Simulation summary

- Zn4P6N12S (I-43m): r²SCAN shifted to the HSE06 gap refractive index n (λ → ∞) 2.00, optical permittivity ε$_{opt}$ 4.00, 589 nm refractive index 2.03, Abbe number 45, direct absorption onset at α = 1 μm⁻¹ 6.13 eV, theoretical offset of the absorption onset above the band gap 0.30 eV
- C13H14FIN2 (P-1): r²SCAN+rVV10 shifted to the HSE06 gap refractive index n (λ → ∞) 1.80, optical permittivity ε$_{opt}$ 3.23, 589 nm refractive index 1.85, optical anisotropy Δn in the long-wavelength limit 0.379, birefringence Δn at 589 nm 0.431, Abbe number 22
- LiCe$_2$CuO$_2$Se$_2$ (P-4m2, no. 115): r²SCAN shifted to the HSE06 gap refractive index n (λ → ∞) 2.26, optical permittivity ε$_{opt}$ 5.12, 589 nm refractive index 2.34, optical anisotropy Δn in the long-wavelength limit 0.063, birefringence Δn at 589 nm 0.073, Abbe number 23
- CaZrSi$_6$O$_{15}$·2H$_2$O (C2/m, no. 12): r²SCAN shifted to the HSE06 gap refractive index n (λ → ∞) 1.54, optical permittivity ε$_{opt}$ 2.38, 589 nm refractive index 1.56, optical anisotropy Δn in the long-wavelength limit 0.022, birefringence Δn at 589 nm 0.023, Abbe number 67
- C$_{13}$H$_8$Br$_2$ClN$_3$O$_2$ (P-1, no. 2): r²SCAN+rVV10 shifted to the HSE06 gap refractive index n (λ → ∞) 1.92, optical permittivity ε$_{opt}$ 3.68, 589 nm refractive index 2.02, optical anisotropy Δn in the long-wavelength limit 0.620, birefringence Δn at 589 nm 0.768, Abbe number 9.9
- K$_8$ThMo$_6$O$_{24}$ (P-1, no. 2): r²SCAN shifted to the HSE06 gap refractive index n (λ → ∞) 1.84, optical permittivity ε$_{opt}$ 3.40, 589 nm refractive index 1.88, optical anisotropy Δn in the long-wavelength limit 0.023, birefringence Δn at 589 nm 0.025, Abbe number 33
- CsAg$_2$F$_7$ (C2/c, no. 15): r²SCAN shifted to the HSE06 gap refractive index n (λ → ∞) 1.73, optical permittivity ε$_{opt}$ 2.98, 589 nm refractive index 1.80, optical anisotropy Δn in the long-wavelength limit 0.258, birefringence Δn at 589 nm 0.288, Abbe number 12
- NaMgCo2F8 (Cmmm): r²SCAN+U shifted to the HSE06 gap refractive index n (λ → ∞) 2.39, optical permittivity ε$_{opt}$ 5.73, 589 nm refractive index 1.44, optical anisotropy Δn in the long-wavelength limit 2.041, birefringence Δn at 589 nm 0.425, direct absorption onset at α = 1 μm⁻¹ 0.61 eV
- CN$_3$SO$_2$F$_3$ (P2$_1$/c, no. 14): r²SCAN+rVV10 shifted to the HSE06 gap refractive index n (λ → ∞) 1.60, optical permittivity ε$_{opt}$ 2.57, 589 nm refractive index 1.62, optical anisotropy Δn in the long-wavelength limit 0.306, birefringence Δn at 589 nm 0.332, Abbe number 43
- ZnMnS$_2$ (R3m, no. 160): r²SCAN shifted to the HSE06 gap refractive index n (λ → ∞) 2.31, optical permittivity ε$_{opt}$ 5.32, 589 nm refractive index 2.42, optical anisotropy Δn in the long-wavelength limit 0.049, birefringence Δn at 589 nm 0.068, Abbe number 15
- SrCa$_2$CrF$_8$ (Pmmm, no. 47): r²SCAN+U shifted to the HSE06 gap refractive index n (λ → ∞) 1.47, optical permittivity ε$_{opt}$ 2.17, 589 nm refractive index 1.48, optical anisotropy Δn in the long-wavelength limit 0.024, birefringence Δn at 589 nm 0.025, Abbe number 100
- Mn2P2S7 (C2): r²SCAN shifted to the HSE06 gap refractive index n (λ → ∞) 2.30, optical permittivity ε$_{opt}$ 5.29, 589 nm refractive index 2.41, optical anisotropy Δn in the long-wavelength limit 0.062, birefringence Δn at 589 nm 0.062, Abbe number 15
- Rb$_2$BaZn$_2$O$_4$ (C2/m, no. 12): r²SCAN shifted to the HSE06 gap refractive index n (λ → ∞) 1.80, optical permittivity ε$_{opt}$ 3.23, 589 nm refractive index 1.84, optical anisotropy Δn in the long-wavelength limit 0.080, birefringence Δn at 589 nm 0.087, Abbe number 25
- C$_5$H$_5$ClCuN$_2$O$_3$ (C2/c, no. 15): r²SCAN+rVV10 shifted to the HSE06 gap refractive index n (λ → ∞) 1.79, optical permittivity ε$_{opt}$ 3.22, 589 nm refractive index 1.84, optical anisotropy Δn in the long-wavelength limit 0.253, birefringence Δn at 589 nm 0.280, Abbe number 22
- SrLaMnN$_4$ (P2$_1$/m, no. 11): r²SCAN shifted to the HSE06 gap refractive index n (λ → ∞) 2.64, optical permittivity ε$_{opt}$ 6.95, 589 nm refractive index 3.04, optical anisotropy Δn in the long-wavelength limit 0.156, birefringence Δn at 589 nm 0.232, direct absorption onset at α = 1 μm⁻¹ 2.23 eV
- Ga$_2$SiSe (I-42d, no. 122): r²SCAN shifted to the HSE06 gap refractive index n (λ → ∞) 3.21, optical permittivity ε$_{opt}$ 10.3, 589 nm refractive index 3.95, optical anisotropy Δn in the long-wavelength limit 0.055, birefringence Δn at 589 nm 0.273, direct absorption onset at α = 1 μm⁻¹ 1.90 eV